Simulation summary

Q: What does HSE give for Sc₃SnO (space group Pm3̄m)?
A: The near-Fermi-level density of states (DOS, window half-width ≈ 0.2 eV) is 0.856 states/eV per atom.

Q: What does HISS give for Pd₅AgTe (space group P4/mmm)?
A: The near-Fermi-level density of states (DOS, window half-width ≈ 0.2 eV) is 0.311 states/eV per atom.

Q: What does r²SCAN give for Nb₂W (space group I4/mmm)?
A: The near-Fermi-level density of states (DOS, window half-width ≈ 0.2 eV) is 0.955 states/eV per atom and the Fermi-surface average of vF is 5.392 10⁵ m/s.

Task: estimate the rVV10 result for Sn₂MoS₂Se₄ (space group P3̄m1) (remark: doubtful: two programs disagree under rVV10).
Answer: near-Fermi-level density of states (DOS, window half-width ≈ 0.2 eV) 0.269 states/eV per atom, spin polarization around the Fermi energy 79.88 % and largest atomic spin magnetic moment 1.745 μB

Q: What does r²SCAN give for AlWCN (space group P3m1)?
A: The near-Fermi-level density of states (DOS, window half-width ≈ 0.2 eV) is 0.233 states/eV per atom, the Fermi-surface average of vF is 4.063 10⁵ m/s, the Drude ħω_p (rms average over x, y and z) is 3.008 eV, the in-plane Drude plasma frequency is 3.039 eV, the c-axis Drude plasma frequency is 2.946 eV and the direction-averaged ρλ is 24.30 10⁻¹⁶ Ω m².

Q: What does PBEsol+D3(BJ) give for AuCu5Al2 (space group I4/mmm)?
A: The near-Fermi-level density of states (DOS, window half-width ≈ 0.2 eV) is 0.304 states/eV per atom.

Task: estimate the GGA-PBEsol result for LiAgCu (space group P3m1).
Answer: near-Fermi-level density of states (DOS, window half-width ≈ 0.2 eV) 0.287 states/eV per atom, Fermi-surface average of vF 10.25 10⁵ m/s, arithmetic mean of the Voigt and Reuss shear moduli 29.72 GPa, VRH-averaged elastic modulus E 79.24 GPa, elastic tensor component C11 153.2 GPa and elastic tensor component C12 70.21 GPa

Task: estimate the rVV10 result for Ca2Au2CoNiP4 (space group C222).
Answer: near-Fermi-level density of states (DOS, window half-width ≈ 0.2 eV) 0.470 states/eV per atom, spin polarization around the Fermi energy -34.83 % and largest atomic spin magnetic moment 0.954 μB